Q: What does HSE06 give for trigonal La₆Co₂Pd(112̄0) surface (P3̄1m) (7.0 Å thick film) (remark: doubtful: it includes the strain energy of another functional's geometry)?
A: The specific surface energy is 0.80 J/m^2.

Task: estimate the r²SCAN+D3(BJ) result for Sb on the S site (Sb_S) (site 4 of 5) in trigonal ordered SnS₁.₂₅Te₀.₇₅ (P3m1) (on 1 of 15 sublattice sites).
Answer: lattice parameter a 3.856 Å, c-axis length 24.52 Å, average nearest-neighbor distance at the 3-coordinate dopant site 2.892 Å and ΔV_atom/V_atom 0.300 %

Task: estimate the PBEsol result for a nanosheet of AgP₂VS₆ (remark: not the ground state).
Answer: E_f -0.41 eV per atom

Task: estimate the LDA result for triclinic BaI₄(100) surface (P1̄) (11.5 Å thick film) (remark: doubtful: it includes the strain energy of another functional's geometry).
Answer: specific surface energy 0.20 J/m^2

Task: estimate the HSE06 result for a (001)-cut slab of NiGaO₃ (film thickness ca. 9 Å, {0001} surface in the underlying hexagonal setting, Al substitution at the outermost Ga positions).
Answer: net magnetic moment μ 0.20 μ_B/atom

Q: What does r²SCAN give for a neutral I interstitial (Iᵢ) in trigonal BaFeO₆I (P312) (relative to the pure elements, supercell of 27 atoms) (remark: not the ground state)?
A: The formation energy E_f is 3.20 eV.

Task: estimate the HSE06 result for neutral In on the Cr site (In_Cr) in tetragonal CrPd₆In (P4/mmm) (relative to the pure elements, supercell of 32 atoms) (remark: doubtful: it includes the strain energy of another functional's geometry).
Answer: formation energy E_f -1.11 eV

Q: What does HSE06 give for neutral Mo on the P site (Mo_P) in hexagonal CoMoP₂ (P6₃/mmc) (32 atoms per supercell)?
A: The density of states N(E) averaged over approximately EF ± 0.4 eV is 0.267 states/eV per atom.

Q: What does r²SCAN give for CdIn5Al6N12 (Amm2) (close pair)?
A: The pair interaction energy E_int (negative values indicate attraction) is -0.011 eV.

Task: estimate the PBEsol result for tetragonal PdIn₄(101) surface (P4/nbm) (8.5 Å thick film).
Answer: workfunction 4.21 eV

Q: What does r²SCAN+D3(BJ) give for CuAsSe2 (Pnma)?
A: The lattice parameter a is 6.174 Å, the unit-cell edge length b is 3.810 Å and the c-axis length is 14.73 Å.

Q: What does PBEsol give for trigonal Mn₂ZnO₆ (P3̄1m)?
A: The E_f is -1.45 eV per atom.